DFT results

Sn₃SbBi₃ [P1̄] | PET-OMat-S (machine-learned potential) | compression modulus 43 GPa
CoScC₂ (1 0 0) [P4/nmm], 8.3 Å film | HSE | electron work function 3.67 eV
LaPtPdIn, (10-10) film, about 8 Å thick, with Ce for the outermost La | GGA-PBEsol | net magnetization 0.11 μ_B/atom
Zr₂Al₂TeSe [P4mm] | SCAN+rVV10 (remark: doubtful: it includes the strain energy of another functional's geometry) | mixing enthalpy with respect to P4/nmm AlZrTe and P4/nmm AlZrSe 13.45 meV/atom
SnCu₃ (0001) [P6₃/mmc], 4.2 Å film | DFT-LDA | electron work function 4.76 eV
YRhAu2 [I4/mmm] | DFT-LDA | θ_D^el 270.3 K
wolframite WNiO₄ | PBEsol+DMFT | largest long-lived d-shell local moment in the paramagnetic state 1.811 μ_B | largest unscreened (instantaneous) d-shell local moment 1.869 μ_B
MoTiSeTe₃ [P3m1], neutral Te monovacancy (V_Te) (site 2 of 6), 36-atom cell | rev-vdW-DF2 (remark: doubtful: the cell, or its vacuum, may be too small for this result) | density of states within about 0.4 eV of the Fermi energy 0.384 states/eV per atom
Al₂Hf₆N (1 1 1) [Fm3̄m], 5.0 Å film | r²SCAN+SOC | density of states within about 0.2 eV of the Fermi energy 1.065 states/eV per atom
Al₄Pd₃PtCa₂ [P4̄m2], neutral antisite Pt on the Pd sublattice (Pt_Pd) (5-fold site), 30-atom cell | HSE | density of states within about 0.4 eV of the Fermi energy 0.383 states/eV per atom
TaLi₃O₄ [P2/c], neutral Li monovacancy (V_Li) (site 1 of 6), 48-atom cell, from the pure elements | vdW-DF (remark: doubtful: it includes the strain energy of another functional's geometry) | E_f 5.01 eV
Ag₄PdCa₅ (1 0 1) [P4/mmm], 3.5 Å film | HSE | electron work function 3.07 eV
SrPt2As2 [P21/c], (010) surface, 6.7 Å film | GGA-PBEsol | density of states within about 0.4 eV of the Fermi energy 0.574 states/eV per atom
InAuZrTe3, (010) film, about 8 Å thick (on the ordered crystal's own axes), with Tl for the outermost In | DFT-LDA | theoretical energy gap 0.00 eV
W7Ag [Cmmm], (100) surface, 6.3 Å film | r²SCAN | electron work function 4.19 eV
In₄MgSr₅ (1 1 0) [P4/mmm], 11.4 Å film | HSE | theoretical energy gap 0.00 eV